With optB86b-vdW, we obtain for a (001)-oriented film of AgCu (roughly 9 Å in thickness, outermost Ag sites occupied by Ni) a magnetic moment of 0.0 μ_B/atom.
With DFT (PBE), we obtain for V2CoNiSiGe (I212121) a magnetic moment of 0.1 μ_B/atom.
Calculations on the (010) marcasite CrSb<sub>2</sub> surface (13.8 Å thick) with DFT (PBE) (remark: not the ground state) yield a magnetic moment of 1.0 μ_B/atom.
Calculations on the (110) monoclinic NiCu surface (C2/m) (9.5 Å thick) with WC yield a magnetic moment of 0.2 μ_B/atom.
Calculations on a two-dimensional (2D) nanosheet of CdCl2-type CoCl<sub>2</sub> (2L) with HSE03 yield a magnetic moment of 1.0 μ_B/atom.
With DFT (PBE), we obtain for rhombohedral KCrS<sub>2</sub> (R-3m) a magnetic moment of 0.8 μ_B/atom.
Calculations on cubic CoCu<sub>3</sub> (Pm-3m) with DFT (PBE) yield a magnetic moment of 0.3 μ_B/atom.
Calculations on a two-dimensional (2D) nanosheet of rhombohedral Cr<sub>2</sub>F<sub>3</sub>Cl<sub>3</sub> (R3) (number of layers: 1) with rev-vdW-DF2 yield a magnetic moment of 0.8 μ_B/atom.
With revPBE, we obtain for a (101) slab of tetrataenite (NiFe) (10.3 Å thick) a magnetic moment of 1.7 μ_B/atom.
Calculations on the (110) orthorhombic MnFePdNi surface (Pmm2) (8.5 Å thick) with DFT-LDA yield a magnetic moment of 1.9 μ_B/atom.
With DFT-LDA, we obtain for trigonal Co<sub>2</sub>Pd<sub>2</sub>Ag<sub>5</sub>Sn<sub>3</sub> (P3m1) a magnetic moment of 0.2 μ_B/atom.
With RPBE, we obtain for MnFeTe2 (P-3m1) a magnetic moment of 1.2 μ_B/atom.
Calculations on B2 MnRh with DFT (PBE) yield a magnetic moment of 2.0 μ_B/atom.
Calculations on the (110) Heusler TiFe<sub>2</sub>Sn surface (Fm-3m) (6.3 Å thick) with DFT-LDA yield a magnetic moment of 0.4 μ_B/atom.
With DFT (PBE), we obtain for a (110) slab of gupeiite (Fe<sub>3</sub>Si) (7.9 Å thick) a magnetic moment of 1.5 μ_B/atom.
Calculations on the (10-10) surface of NiAs-type CrSb (P63/mmc) (6.7 Å film) with DFT-LDA yield a magnetic moment of 1.3 μ_B/atom.